First-principles data

At the DFT-PBEsol level, zinc-blende CdS (F-43m) (+4.5% biaxial strain in the (001) plane) (remark: doubtful) shows a static dielectric constant of 10.5. As measured, unstrained CdS (wurtzite, P63mc) has a static permittivity of 9.12 (one of two listed values). At the DFT-PBEsol level, ordered PbMo0.5W0.5O4 (I-4) shows a static dielectric constant of 23.9.